* tetragonal Cu₃MgGe₂O₈ (P4₃2₁2): r²SCAN+U net spin moment 0.04 μB/atom
* orthorhombic tellurium disulfide (TeS₂) (P2₁2₁2): r²SCAN+rVV10 net spin moment 0.00 μB/atom
* orthorhombic MgNiFeSnSe₄ (Pmmn): r²SCAN+rVV10 net spin moment 0.00 μB/atom
* monoclinic TiSi₃ (P2₁/c): DFT (r2SCAN) net spin moment 0.00 μB/atom